(010) PdAu2Sn4 surface in C2/m, 8.3 Å thick film
functional: HSE12s
calculated energy gap: 0.00 eV